Simulation summary

Q: What does BEEF-vdW give for Hf3O in R-3c?
A: The lowest zone-centre optic mode frequency (negative when imaginary) is 91.24 cm-1.

Q: What does r²SCAN give for Cs3AuCl2 in I4/mmm?
A: The lowest zone-centre optic mode frequency (negative when imaginary) is 17.59 cm-1.

Task: estimate the r²SCAN result for wurtzite magnesium telluride (uniaxial strain ε = -3% along [11-20]).
Answer: lowest zone-centre optic mode frequency (negative when imaginary) 39.41 cm-1, average ε_∞ 4.968 and polarization-averaged long-wavelength refractive index 2.229

Q: What does MACE-MPA-0 (machine-learned potential) give for Ti3V3C5N in P4/mmm?
A: The lowest zone-centre optic mode frequency (negative when imaginary) is 124.7 cm-1.